At the HSE level, the lanthanum-lanthanum pair (LaZr–LaZr) in HfZrO4 (space group Pc, monoclinic) (polar orthorhombic phase, Hf and Zr in alternate (001) planes, charge -1, spin 1/2, about C1 symmetry, nucleus: La with 8 O at 2.30 to 2.85 Å, part of the defect, 2.3 Å from the atom with the most spin) (remark: this charge is never the stable one; the isotropic part lacks core polarization) shows a lanthanum-139 principal hyperfine constant closest to zero of 55.9 MHz, a principal ¹³⁹La hyperfine coupling of second-largest magnitude of 56.5 MHz and a largest-magnitude principal value of the ¹³⁹La hyperfine tensor of 214 MHz.
According to HSE, the silicon-hydrogen pair (Si_La–H_i) in hexagonal La2O3 (space group P-3m1, trigonal) (charge +1, spin 1/2, about C1 symmetry, nucleus: La with 7 O at 2.34 to 2.75 Å, 6.74 Å from the atom with the most spin) (remark: hardly checked against measurements for such a metal; this charge is never the stable one; probably depends on the cell's size; the orbital term is left out, and may be large; the isotropic part lacks core polarization) has a lanthanum-139 principal hyperfine constant closest to zero of 23.8 MHz, a principal ¹³⁹La hyperfine coupling of second-largest magnitude of 24.7 MHz and a largest-magnitude principal value of the ¹³⁹La hyperfine tensor of 25.1 MHz.